Calculated properties

## NpSrLi₂Br₈ (P-1)
r²SCAN+rVV10 results
net spin moment: 0.2 μB/atom